- Fe3Mo6N2Pt [P2_1]: DFT (r2SCAN) nearest-neighbour bond length d(Mo–N) 2.08 angstrom, first-neighbor distance r(Fe–Fe) 2.41 angstrom, nearest-neighbour bond length d(Fe–Pt) 2.54 angstrom
- NiO4W [P2_1/c]: r²SCAN+U electron DOS effective mass 1.2 mₑ, effective conduction band density of states (300 K) 3.1e+19 per cm³, energy separation to the next conduction band of the same spin 0.04 eV, hole eff. mass 1.9 mₑ, hole density-of-states effective mass 1.8 mₑ, effective density of states for holes at room temperature 6.1e+19 per cm³
- Te3ThTl2 [C2/m]: r²SCAN+rVV10 n(Tl 6s) per atom summed over filled states 1.9, mean energy of the filled thallium 6s states measured from the valence band edge -4.70 eV, n(Tl 6p) per atom summed over filled states 1.1, n(Th 6d) per atom summed over filled states 2.4, n(Th 5f) per atom summed over filled states 0.6, mean energy of the filled thorium 5f states measured from the valence band edge -1.32 eV
- In2Mg2S5 [P-3m1]: r²SCAN+rVV10 n(In 5s) per atom summed over filled states 0.9, mean energy of the filled indium 5s states measured from the valence band edge -6.62 eV, n(In 5p) per atom summed over filled states 1.5, n(S 3p) per atom summed over filled states 5.0, mean energy of the filled sulfur 3p states measured from the valence band edge -2.19 eV